| Compound | System | Theory | Remark | Result |
|---|---|---|---|---|
| F-43m AlP host with sulfur incorporated at 3.12% of the phosphorus lattice positions (7.6×10²⁰ cm⁻³) | periodic array of neutral dopants, at the undoped r2SCAN lattice, no spin-orbit coupling | TASK on r²SCAN geometries | not checked against measurements | Fermi level above the conduction band edge 0.360 eV |
| F-43m ZnSe host with bromine incorporated at 1.56% of the selenium lattice positions (3.4×10²⁰ cm⁻³) | periodic array of neutral dopants, at the undoped r2SCAN lattice, no spin-orbit coupling | TASK on r²SCAN geometries | not checked against measurements | Fermi level above the conduction band edge (undoped host with as many electrons in rigid bands) 0.766 eV; density of states at the Fermi level (undoped host with as many electrons in rigid bands) 9.4e+20 per eV per cm³ |
| Ce_Zn-doped Zn$_2$SnO$_4$ (P$_{4122}$) at 12.5% site fraction, 3.1×10²¹ Ce/cm³ | periodic array of neutral dopants, site beside 4 O, at the undoped r2SCAN lattice, no spin-orbit coupling | LAK on r²SCAN geometries | not checked against measurements | Fermi level above the conduction band edge (undoped host with as many electrons in rigid bands) 1.902 eV; density of states at the Fermi level (undoped host with as many electrons in rigid bands) 3.5e+21 per eV per cm³ |
| α-Ga$_2$O$_3$ (R-3c) with Si at 6.25% of the Ga positions and a dopant density of 2.6 × 10²¹ /cm³ | periodic array of neutral dopants, at the undoped r2SCAN lattice, no spin-orbit coupling | r2SCAN | not checked against measurements | Fermi level above the conduction band edge (undoped host with as many electrons in jellium) 1.813 eV |
| rutile GeO$_2$ (P42/mnm) containing 1.5×10²¹ cm⁻³ substitutional F on O sites (2.08% site fraction) | periodic array of neutral dopants, at the undoped r2SCAN lattice, no spin-orbit coupling | HSE06 on r²SCAN geometries | not checked against measurements | Fermi level above the conduction band edge (undoped host with as many electrons in rigid bands) 1.302 eV; density of states at the Fermi level (undoped host with as many electrons in rigid bands) 2.2e+21 per eV per cm³ |
| Si-substituted InN (P63mc, In-site dopant fraction 6.25%, dopant concentration 2.0×10²¹ cm⁻³) | periodic array of neutral dopants, at the undoped r2SCAN lattice, no spin-orbit coupling | r2SCAN | not checked against measurements | Fermi level above the conduction band edge (undoped host with as many electrons in rigid bands) 2.065 eV; density of states at the Fermi level (undoped host with as many electrons in rigid bands) 3e+21 per eV per cm³ |
| MgZnO2 (Pmc21) with Ce on 12.5% of the Zn sites (2.6×10²¹ cm⁻³) | ordered alloy, periodic array of neutral dopants, at the undoped r2SCAN lattice, no spin-orbit coupling | LAK on r²SCAN geometries | not checked against measurements | Fermi level above the conduction band edge (undoped host with as many electrons in jellium) 1.561 eV |
| Ia-3 In$_2$O$_3$ with 9.5×10²⁰ Br atoms/cm³ occupying 2.08% of the O positions | periodic array of neutral dopants, at the undoped r2SCAN lattice, no spin-orbit coupling | TASK on r²SCAN geometries | not checked against measurements | Fermi level above the conduction band edge (undoped host with as many electrons in rigid bands) 1.110 eV; density of states at the Fermi level (undoped host with as many electrons in rigid bands) 1.6e+21 per eV per cm³ |
| F-43m GaP host with tin incorporated at 1.56% of the gallium lattice positions (3.9×10²⁰ cm⁻³) | periodic array of neutral dopants, at the undoped r2SCAN lattice, no spin-orbit coupling | LAK on r²SCAN geometries | not checked against measurements; the sampled k-points may miss some valleys | Fermi level above the conduction band edge (undoped host with as many electrons in jellium) 0.138 eV |
| ZnTe (F-43m) with I on 6.25% of the Te sites (1.1×10²¹ cm⁻³) | periodic array of neutral dopants, at the undoped r2SCAN+rVV10 lattice, no spin-orbit coupling | TASK on r²SCAN geometries | not checked against measurements | Fermi level above the conduction band edge (undoped host with as many electrons in rigid bands) 0.592 eV; density of states at the Fermi level (undoped host with as many electrons in rigid bands) 6.2e+21 per eV per cm³ |
| Si-doped InAlP$_2$ (P-4m2, 3.12% of In sites substituted, 3.4×10²⁰ cm⁻³) | ordered alloy, periodic array of neutral dopants, at the undoped r2SCAN lattice, no spin-orbit coupling | TASK on r²SCAN geometries | not checked against measurements | Fermi level above the conduction band edge (undoped host with as many electrons in rigid bands) 0.064 eV; density of states at the Fermi level (undoped host with as many electrons in rigid bands) 2.7e+21 per eV per cm³ |
| heavily iodine-doped SnO$_2$ (P42/mnm) with 1.04% oxygen-site substitution (5.7×10²⁰ cm⁻³) | periodic array of neutral dopants, at the undoped r2SCAN lattice, site symmetry m, no spin-orbit coupling | TASK on r²SCAN geometries | not checked against measurements; another form is close in energy, and other methods may prefer it | Fermi level above the conduction band edge (undoped host with as many electrons in rigid bands) 0.827 eV; density of states at the Fermi level (undoped host with as many electrons in rigid bands) 1.2e+21 per eV per cm³ |